## ordered In0.8Ga0.2As0.4Sb0.6 [R3m], (11-20) surface plane, slab thickness = 6.8 Å
GGA-PBE results
specific surface energy: 0.4 J/m^2

## Pb1 Se1 Sn1 Te1 [P4/nmm], (100) surface plane, slab thickness = 8.8 Å
r²SCAN results
specific surface energy: 0.2 J/m^2